First-principles data

| crystal | symmetry | method | C33 [GPa] | C44 [GPa] | Poisson's ratio (Voigt–Reuss–Hill average) | polycrystalline P-wave velocity [km s⁻¹] | speed of sound (shear waves, polycrystal) [km s⁻¹] | Debye temperature ΘD from the average sound velocity [K] |
|---|---|---|---|---|---|---|---|---|
| Hf₄CuZn | P4/mmm | PBEsol | 154.5 | 77.08 | 0.310 | 3.938 | 2.065 | 259.7 |